DFT results

Cu2O(100) with 5.6 bridging OH per nm² (a model of copper's native oxide), reaction Mo(C6H6)2 → C12H11Mo* + H* (by C-H scission), 1.43 nm² cell, gas at 10 Pa by transition-state theory on HSE06-D3(BJ)//r²SCAN+rVV10 (remark: r2SCAN+rVV10 missed its lab check on sticking probabilities; a lower path may exist; a structure isn't fully relaxed) -> log10 of the forward rate per site in s⁻¹ at 250 °C, ignoring the reverse reaction -8.5
bare C54-TiSi2(001), reaction C2H3O2* → C2H3O* + O* at a full inhibitor layer of acetic acid (bound by AcOH → C2H3O2* + H*; 3.2 per nm²), 1.57 nm² cell by transition-state theory on optB88-vdW//r²SCAN+rVV10 (remark: r2SCAN+rVV10 missed its lab check on layers' densities and losses; no saddle was found; the slab has a lower form) -> log10 of the forward rate per site in s⁻¹ at 250 °C, ignoring the reverse reaction 12.3
model native oxide of W: a-WO3, 4.1 OH nm⁻², reaction aniline → C6H7N(H)* (in which the surface's O-H bond parts, with what it took from the surface in brackets), 1.46 nm² cell, gas at 10 Pa by transition-state theory on optB88-vdW//r²SCAN+rVV10 (remark: r2SCAN+rVV10 missed its lab check on sticking probabilities; no saddle was found; one patch of a glass that a learned potential made) -> log10 of the forward rate per site in s⁻¹ at 250 °C, ignoring the reverse reaction 4.4
bare tungsten(110), reaction ZrCl4 → ZrCl3* + Cl* at a full inhibitor layer of butanethiol (bound by BuSH → C4H9* + S* + ½ H2; 2.7 per nm²), less one molecule per cell,, 1.48 nm² cell, gas at 10 Pa by transition-state theory on r²SCAN+rVV10 (remark: not checked against measurements; no saddle was found; the products lie above the transition state; with estimated vibrations) -> log10 of the forward rate per site in s⁻¹ at 250 °C, ignoring the reverse reaction 4.2
amorphous Ta2O5 with 4.7 OH/nm², reaction Ru(EtCp)(NC4H4) → RuC11H13N(H)* (in which the surface's O-H bond parts, with what it took from the surface in brackets; Ru(EtCp)(NC4H4) = (ethylcyclopentadienyl)(pyrrolyl)ruthenium), 1.27 nm² cell, gas at 10 Pa by transition-state theory on HSE06-D3(BJ)//r²SCAN+rVV10 (remark: r2SCAN+rVV10 missed its lab check on sticking probabilities; no saddle was found; one patch of a glass that a learned potential made; the path is probably at a poor site; the slab has a lower form) -> log10 of the forward rate per site in s⁻¹ at 250 °C, ignoring the reverse reaction 4.2
bare ruthenium(0001), reaction HfI4 → HfI3* + I* at a full inhibitor layer of acetylacetone (enol) (bound by Hacac → C5H7O2* + ½ H2; 2.5 per nm²), 1.57 nm² cell, gas at 10 Pa by transition-state theory on optB88-vdW//r²SCAN+rVV10 (remark: not checked against measurements; from a constrained structure, not a true saddle; the inhibitors move aside, over an unknown barrier; with estimated vibrations) -> log10 of the forward rate per site in s⁻¹ at 250 °C, ignoring the reverse reaction 3.9
bare cobalt(0001), reaction AlMe2(OiPr) → AlMe(OiPr)* + Me* (AlMe2(OiPr) = isopropoxodimethylaluminium), 0.84 nm² cell, gas at 10 Pa by transition-state theory on optB88-vdW//r²SCAN+rVV10 (remark: r2SCAN+rVV10 missed its lab check on sticking probabilities; no saddle was found) -> log10 of the forward rate per site in s⁻¹ at 250 °C, ignoring the reverse reaction 4.3
a-Si3N4 with 4.3 NH2/nm² and 4.3 NH/nm², reaction MeSO3H → CH3SO3* + H* (MeSO3H = methanesulfonic acid), 1.16 nm² cell, gas at 10 Pa by transition-state theory on ωB97M-V//r²SCAN+rVV10 (remark: r2SCAN+rVV10 missed its lab check on sticking probabilities; its edge-sharing tetrahedra may be unusually reactive; no saddle was found; one patch of a glass that a learned potential made; the slab has a lower form) -> log10 of the forward rate per site in s⁻¹ at 250 °C, ignoring the reverse reaction 4.4